Simulation summary

Formula & Symmetry & Case & Functional & Remark & Result \\
\hline
rock-salt GaN co-doped with 4.17 at.% Mg and 2.08 at.% Nb (cation basis) & - & σ = 0, single SQS configuration, Ga₄₅Mg₂NbN₄₈ & r2SCAN+rVV10 & - & effective coordination number of N 5.9; mean bond length of N 2.108 Å \\
InGaZnO₄ & P2/m & technetium on the gallium site, Ga and Zn ordered in rows, charge +2, spin 1, about Cs symmetry, nucleus: In with 6 O at 2.13 to 2.26 Å, 3.67 Å from the atom with the most spin, mean of 2 alike & DD-PBE0 on HSE06 geometries & the isotropic part lacks core polarization & isotropic ¹¹⁵In hyperfine coupling a 14.4 MHz; axial ¹¹⁵In hyperfine coupling b (A∥ = a + 2b) 1.87 MHz \\
Al₂O₃ glass & - & reaction Al-O + H2S → Al-SH + H-O of one molecule with one Al-O bond, one scissile bond of 1.77 Å selected for a low-lying transition state, with 4 O around the target Al and 3 Al around the leaving O, whose other bonds are at 91° and 138° to it & rev-vdW-DF2 on r2SCAN+rVV10 geometries & barely checked against measurements; a learned potential made the glass; other bonds change too; probably about 0.2 eV too low, to judge by coupled cluster on molecules; the search is unsure in glasses with a metal; the attacked bond doesn't fully break & transition-state energy (relative to the free gas and the empty glass) 0.97 eV; activation barrier (from the molecule's lowest state beside the bond) 0.35 eV \\
Mo/o-Hf₀.₅Zr₀.₅O₂/Mo stack in short circuit ((001)-oriented Pca2_1 film, (110)-oriented metal) & - & 8 cation planes thick, ordered alloy, bcc Mo strained to fit the film, abrupt single-domain model, polarization counted from cubic fluorite, with 1/2 F added for each outermost cation at its top interface, polarized toward the top interface, planes counted from the interface that the polarization points away from & r2SCAN+rVV10 & not checked against measurements & mean cation Bader charge in cation plane 7 2.67 e; mean cation Bader charge in cation plane 8 2.41 e \\
clean (110)-oriented RuAl surface & - & Cl atom (bonded to W, and to Ru of the surface; one of 2 alike) of intact adsorbed WCl6, coverage = 1.00/nm2 & RPBE ΔSCF on r2SCAN+rVV10 geometries & its lab check passed, but had no case like this; at best metastable, as a reacted form is lower & core-level Cl 2p3/2 binding energy (from the Fermi level, calibrated to one measured line) 198.83 eV \\
4H-SiC & P63mc & Pt on Si's site, on the hexagonal site of Si, net spin 2 μB at charge 0 and 3 μB at charge -1 & HSE06 & the spin is unsure; such values missed their lab check & emission width at 0 K (electron capture at charge 0) 0.37 eV; emission width at 0 K (hole capture at charge -1) 0.33 eV \\
amorphous In-Ga-Zn oxide (In:Ga:Zn = 1:4:1) & - & Ga atom (bonded to 4 O at 1.80 to 1.94 Å), defect-free, quenched sample 1 & r2SCAN & such values missed their lab check; a learned potential made the glass & quadrupole coupling C_Q of ⁷¹Ga 18.0 MHz; field-gradient asymmetry η 0.74 \\
SiH₂* dissociation to SiH* + H* at the (101̄1) surface of ruthenium & - & - & rev-vdW-DF2 & - & Si-H distance in the transition state (breaking bond) 2.37 Å; magnitude of the transition state's imaginary frequency (rigid slab) 288 cm-1; net Bader charge on the adsorbate in the transition state 0.35 e; zero-point correction to the forward barrier -0.05 eV \\
PtAl₂ & Fm3̄m & chlorine interstitial, a further low-energy defect structure, host Al dislodged to an off-lattice position by Cl taking its site, 4 Pt and 4 Al around the Cl atom, which lies 0.41 Å from the closest ideal Al site & r2SCAN & rough, from a coarse k-mesh & relaxation volume 14.0 Å³ \\
interstitial H in amorphous Ga-Zn-O with an Ga/Zn atomic ratio of 5/1 & - & simulation cell of 174 atoms, sample ID 2 & DD-PBE0 + transition-state theory with r2SCAN prefactors & a learned potential made the glass; the activation energy is too high, to judge by measurements & log10 of the defect's diffusivity in cm²/s (charge +1, at 100 °C) -14.3; log10 of the defect's diffusivity in cm²/s (charge +1, at 200 °C) -11.8; log10 of the defect's diffusivity in cm²/s (charge +1, at 300 °C) -10.2; log10 of the defect's diffusivity in cm²/s (charge +1, at 400 °C) -9.1 \\
H₃PO₄-mediated Si–O bond hydrolysis in Si(OH)₂F–OSi(OH)₃ (SiO₂ cluster model) in water & - & 3 additional explicit H₂O, etchant at 1 mol L⁻¹, associative reaction path & ωB97M-V/SMD//B3LYP-D4 & this method missed its lab check & Gibbs energy barrier at 25 °C (largest rise from the reactants or any minimum reached first) 49.4 kJ/mol; log10 of the Eyring rate per bond in s⁻¹ (25 °C, 1 mol/L of etchant) 4.1; log10 of the second-order Eyring rate constant per bond in L mol⁻¹ s⁻¹ (25 °C, dilute limit) 4.1 \\
B2 ScZn & - & - & RPBE + Boltzmann transport with electron-phonon scattering & the same calculation in r2SCAN missed its lab check on Hall coefficients for a constant mean free path; may not be converged & ordinary weak-field Hall coefficient at 295 K (negative if electron-like) 0.042 ×10⁻¹⁰ m³/C \\